First-principles data

crystal, space group, system, method, remark, result
beta-Si3N4, "P63/m, hexagonal", pair made of substitutional magnesium on the silicon site and an interstitial oxygen atom, HSE, Mg_Si–O_i can rearrange into a lower defect, metastable (-2/-3) level relative to the valence band maximum 3.90 eV; metastable (-2/-3) level's depth below the conduction band minimum 1.87 eV
monoclinic HfO2, P21/c, In on Hf's site next to S on O's site, HSE, a level of In_Hf–S_O may be missing, metastable (+1/0) level relative to the valence band maximum 2.72 eV; metastable donor ionization energy (+1/0) 2.97 eV; metastable acceptor ionization energy (0/-1) 1.65 eV; metastable (0/-1) level's depth below the conduction band minimum 4.04 eV
monoclinic ZrO2, "P21/c, monoclinic", pair made of substitutional chlorine on the oxygen site and substitutional silicon on the zirconium site, r²SCAN, Cl_O–Si_Zr(+5) can rearrange into a lower defect; Cl_O–Si_Zr(+5) may not be converged; the host may rearrange around Cl_O–Si_Zr(+5), metastable (+5/+4) level relative to the valence band maximum -0.56 eV
quartz (SiO2), "P3221, trigonal", pair made of substitutional aluminum on the silicon site and an oxygen monovacancy, r²SCAN, -, metastable (+1/0) level relative to the valence band maximum 3.22 eV; metastable acceptor ionization energy (0/-1) 2.83 eV
hexagonal La2O3, -, pair made of substitutional zirconium on the lanthanum site and an interstitial hydrogen atom, HSE, -, metastable (+2/+1) level relative to the valence band maximum 4.54 eV; metastable (+2/+1) level's depth below the conduction band minimum 0.77 eV; metastable (+1/0) level relative to the valence band maximum 2.18 eV; metastable donor ionization energy (+1/0) 3.13 eV; metastable acceptor ionization energy (0/-1) 4.94 eV; metastable (0/-1) level's depth below the conduction band minimum 0.37 eV
CdTe (cadmium telluride), -, pair made of substitutional sodium on the cadmium site and substitutional sodium on the cadmium site, HSE, a lower state of Na_Cd–Na_Cd(0) may be missing, metastable acceptor ionization energy (0/-1) 0.82 eV; metastable (0/-1) level's depth below the conduction band minimum 0.69 eV
zircon-type HfSiO4, -, pair made of substitutional lanthanum on the hafnium site and an interstitial hydrogen atom, HSE, -, metastable acceptor ionization energy (0/-1) 6.40 eV; metastable (0/-1) level's depth below the conduction band minimum 0.84 eV; metastable (-1/-2) level relative to the valence band maximum 3.66 eV; metastable (-1/-2) level's depth below the conduction band minimum 3.58 eV
AlN (aluminum nitride), -, pair made of substitutional beryllium on the aluminum site and substitutional carbon on the nitrogen site, PBE0, -, metastable (+3/+2) level relative to the valence band maximum 1.43 eV
HfZrO4 (hafnium zirconium oxide), "Pc, monoclinic", "substitutional tungsten on the hafnium site, chemically ordered alloy", r²SCAN, some electrons of W_Hf(-6) may be the host's own; W_Hf(-6) may not be converged; the host may rearrange around W_Hf(-6), metastable (-5/-6) level relative to the valence band maximum 4.67 eV
zircon-type ZrSiO4, -, pair made of substitutional lanthanum on the zirconium site and an oxygen monovacancy, HSE, -, metastable (+1/0) level relative to the valence band maximum 3.97 eV; metastable donor ionization energy (+1/0) 2.48 eV; metastable acceptor ionization energy (0/-1) 3.41 eV; metastable (0/-1) level's depth below the conduction band minimum 3.04 eV
beta-Ga2O3, "C2/m, monoclinic", pair made of substitutional chlorine on the oxygen site and substitutional nitrogen on the oxygen site, r²SCAN, Cl_O–N_O(+4) may not be converged, metastable (+4/+3) level relative to the valence band maximum 0.19 eV
hexagonal GeO2, -, pair made of substitutional fluorine on the oxygen site and a germanium monovacancy, HSE, F_O–v_Ge(-3) may not be converged; F_O–v_Ge can rearrange into a lower defect, metastable (-2/-3) level relative to the valence band maximum 3.68 eV; metastable (-2/-3) level's depth below the conduction band minimum 1.79 eV